optB86b-vdW gives Ti₂Pt₂NiCuAl₂ in P4̄m2 a density of states within about 0.2 eV of the Fermi level of 0.646 states/eV per atom.